DFT results

Crystal & Symmetry & Theory & Mean atomic volume [Å3/atom] \\
\hline
CScY$_{2}$ & C2/c & HSEsol & 23.0 \\
ordered Sn$_{0.4}$Ge$_{0.2}$Si$_{0.4}$ & C2/m & MACE-MPA-0 (machine-learned potential) & 26.3 \\
Ge$_{2}$O$_{8}$SiSn & P-1 & r2SCAN meta-GGA & 9.6 \\
InPd$_{3}$ & Pm-3m & PET-OMAD-S (machine-learned potential) & 15.6 \\
TiPtSi2 & Pmn21 & GGA-PBEsol & 14.2 \\
AgO$_{2}$Tl & R-3m & PET-OMAD-S (machine-learned potential) & 16.1 \\
Cd$_{3}$S$_{2}$SnTe$_{2}$ & Pmm2 & GGA-PBEsol & 24.2 \\
CdCu$_{3}$Mg$_{2}$Y$_{3}$ & Amm2 & HSE06 hybrid DFT & 21.5 \\
Al$_{3}$Cu$_{3}$NbNi$_{3}$Ti$_{2}$ & Imm2 & vdW-DF-cx & 13.0 \\
As$_{2}$Ga$_{6}$NP$_{3}$ & Pm & r2SCAN meta-GGA & 19.3 \\
CMo$_{3}$N$_{5}$Ta$_{3}$ & P2 & r2SCAN meta-GGA & 10.5 \\
Au$_{2}$BaMg & R-3m & GGA-PBEsol & 26.0 \\
BiSc$_{4}$Sn & Imma & MACE-MPA-0 (machine-learned potential) & 24.3 \\
HNa$_{2}$PZn & P2$_{1}$/m & r2SCAN meta-GGA & 16.9 \\
Ag$_{5}$Au$_{4}$ & I4/mmm & GGA-PBEsol & 16.9 \\
Al$_{2}$As$_{4}$In$_{3}$Sb & Imm2 & GGA-PBEsol & 27.1 \\